First-principles data

According to B3LYP-D4/C-PCM with no outer waters, aqueous [Co(NH3)(H2O)5]³⁺ (octahedral, singlet) has a bond length from Co to ammonia of 1.915 Å, a shortest bond length from Co to water of 1.917 Å and a longest bond length from Co to water of 1.955 Å.